Calculated properties

transition-state theory on HSE06-D3(BJ)//r2SCAN+rVV10 gives the etch step (*N)2(*NH)SiH + HF(g) + H2O(g) → (*N)2SiHF···*NH2 + H2O(g) (HF adding across the Si-N back bond (to *NH), with H2O as the proton's relay) on (0001) β-Si3N4 bearing 6.0 Si-H bonds and 6.0 NH groups per nm² (1.50 nm² cell) (remark: r2SCAN+rVV10 missed its lab check on barriers; a lower path may exist) a log10 of the rate constant in s⁻¹ for reaction from the adsorbed state at 25 °C of -8.6, a log10 of the rate constant in s⁻¹ for reaction from the adsorbed state at 250 °C of -0.2 and a log10 of the rate constant in s⁻¹ for reaction from the adsorbed state at 600 °C of 4.2.
transition-state theory on r2SCAN+rVV10 gives the reaction O-H* + O-SbCl2* → (O)2SbCl* + HCl (later ligand exchange; following O-H* + SbCl3 → O-SbCl2* + HCl; the grafted Sb is bonded to one O of the surface) on amorphous SiO2 with 4.1 OH per nm² (1.45 nm² cell) (remark: this method missed its lab check on barriers; one patch of a glass that a learned potential made) a base-10 logarithm of the barrier-crossing rate constant in s⁻¹ at 100 °C of 1.0, a base-10 logarithm of the barrier-crossing rate constant in s⁻¹ at 200 °C of 3.3, a base-10 logarithm of the barrier-crossing rate constant in s⁻¹ at 300 °C of 4.8 and a base-10 logarithm of the barrier-crossing rate constant in s⁻¹ at 400 °C of 5.9.
transition-state theory on RPBE//r2SCAN+rVV10 gives the reaction O-GaMe2* + O → O-GaOMe* + Me (ligand's substitution by a radical; following O-H* + GaMe3 → O-GaMe2* + CH4; the grafted Ga is bonded to one O and one OH of the surface) on β-phase Ga2O3(010) surface after hydroxylation, with areal densities of 5.8 nm⁻² for terminal OH and 5.8 nm⁻² for bridging OH (1.37 nm² cell) (remark: not checked against measurements; a lower path may exist) a log10 of the rate constant in s⁻¹ from the adsorbed state at 300 °C of 9.8 and a log10 of the rate constant in s⁻¹ from the adsorbed state at 400 °C of 10.3.
transition-state theory on HSE06-D3(BJ)//r2SCAN+rVV10 predicts that the etch step (*Ge)2(*SiF)GeF + HF(g) → (*Ge)2GeF2 + *SiHF (HF breaking the Ge-Si dimer bond) on Si0.5Ge0.5(100) (2×1) reconstruction with one F on each atom of the dimers (1.22 nm² cell) (remark: r2SCAN+rVV10 missed its lab check on barriers; one random arrangement of the alloy) has a log10 of the rate constant (s⁻¹) from the adsorbed state at 25 °C of -15.0, a log10 of the rate constant (s⁻¹) from the adsorbed state at 250 °C of -3.1 and a log10 of the rate constant (s⁻¹) from the adsorbed state at 600 °C of 3.3.
transition-state theory on rev-vdW-DF2//r2SCAN+rVV10 predicts that the reaction C2H4(g) → C2H4* (addition to dangling bonds; one C atom bonds to each site) at the two atoms of one dimer (bare Ge and bare Ge) on otherwise Cl-covered Ge(001) with a (2×1) reconstruction (2.56 nm² cell) (remark: r2SCAN+rVV10 missed its lab check on barriers) has a log10 of the rate constant in s⁻¹ from the adsorbed state at 300 °C of 9.7, a log10 of the rate constant in s⁻¹ from the adsorbed state at 400 °C of 10.1 and a log10 of the rate constant in s⁻¹ from the adsorbed state at 500 °C of 10.4.
transition-state theory on r2SCAN+rVV10 predicts that the reaction SnH3* + H* → SnH2* + H2(g) (elimination from an adsorbed fragment; the group's H leaves with the other site's H) at the two atoms of one dimer (Si-SnH3 and Si-H) on otherwise passivated Si(001)-(2×1):H surface (2.36 nm² cell) (remark: not checked against measurements) has a common logarithm of the barrier-crossing rate coefficient in s⁻¹ at 400 °C of -1.1, a common logarithm of the barrier-crossing rate coefficient in s⁻¹ at 600 °C of 2.4, a common logarithm of the barrier-crossing rate coefficient in s⁻¹ at 800 °C of 4.7 and a common logarithm of the barrier-crossing rate coefficient in s⁻¹ at 1000 °C of 6.2.
transition-state theory on ωB97M-V//r2SCAN+rVV10 predicts that the reaction O-H* + O-AlBr2* → (O)2AlBr* + HBr (later ligand exchange; following O-H* + AlBr3 → O-AlBr2* + HBr; the grafted Al is bonded to one O and two OH of the surface) on hydroxylated α-Al2O3(0001), with 15.3 bridging OH per nm² (1.37 nm² cell) (remark: r2SCAN+rVV10 missed its lab check on barriers; the products lie above the transition state) has a base-10 logarithm of the barrier-crossing rate constant in s⁻¹ at 100 °C of 7.8, a base-10 logarithm of the barrier-crossing rate constant in s⁻¹ at 200 °C of 8.8, a base-10 logarithm of the barrier-crossing rate constant in s⁻¹ at 300 °C of 9.5 and a base-10 logarithm of the barrier-crossing rate constant in s⁻¹ at 400 °C of 10.0.
transition-state theory on r2SCAN+rVV10 predicts that the reaction AlMe2(OiPr) → AlMe(OiPr)* + Me* (dissociative adsorption) on adsorbate-free TiN(100) (1.16 nm² cell) (remark: this method missed its lab check on barriers; its electronic state is in doubt) has a log10 of the rate constant in s⁻¹ from the adsorbed state at 100 °C of -13.5, a log10 of the rate constant in s⁻¹ from the adsorbed state at 200 °C of -7.8, a log10 of the rate constant in s⁻¹ from the adsorbed state at 300 °C of -4.1 and a log10 of the rate constant in s⁻¹ from the adsorbed state at 400 °C of -1.5.
transition-state theory on HSE06-D3(BJ)//r2SCAN+rVV10 gives the reaction Cl* + H* → HCl(g) (recombinative desorption) at two top atoms that face each other across a trough (In-Cl and As-H) on otherwise clean InAs(110) surface (1.57 nm² cell) (remark: r2SCAN+rVV10 missed its lab check on barriers; the products lie above the transition state) a base-10 logarithm of the barrier-crossing rate constant in s⁻¹ at 400 °C of 8.9, a base-10 logarithm of the barrier-crossing rate constant in s⁻¹ at 550 °C of 9.5 and a base-10 logarithm of the barrier-crossing rate constant in s⁻¹ at 700 °C of 10.0.
transition-state theory on RPBE//r2SCAN+rVV10 predicts that the etch step *RuO + *F → RuOF(g) (the Ru is an adatom, and takes F from the terrace) on F-covered Ru(10-10) (1.1 F atoms per nm² on the terrace) (0.92 nm² cell) (remark: not checked against measurements; its electronic state is in doubt; r2SCAN+rVV10's magnetism here may be an artefact; the products lie above the transition state) has a log10 of the first-order rate constant k (s⁻¹) for crossing the barrier at 25 °C of 6.0, a log10 of the first-order rate constant k (s⁻¹) for crossing the barrier at 250 °C of 8.9 and a log10 of the first-order rate constant k (s⁻¹) for crossing the barrier at 600 °C of 10.4.
transition-state theory on RPBE//r2SCAN+rVV10 gives the reaction 2 N (adatoms) → N2(g) (desorption of a group V dimer) at two adatoms in neighbouring hollows (bare N and bare N) on clean GaN(0001) with N adatoms, strained by −1.5% in its plane (not counting the cost of moving one adatom there from the 2×2 pattern, 1.02 nm² cell) (remark: not checked against measurements; a spin crossing wasn't calculated; a structure isn't fully relaxed; its electronic state is in doubt; the forward barrier counts from a state in which a bond has already changed; the path was followed in a higher electronic state) a log k (base 10, s⁻¹) relative to an intermediate as the starting state, T = 700 °C of -0.7, a log k (base 10, s⁻¹) relative to an intermediate as the starting state, T = 900 °C of 1.8 and a log k (base 10, s⁻¹) relative to an intermediate as the starting state, T = 1100 °C of 3.6.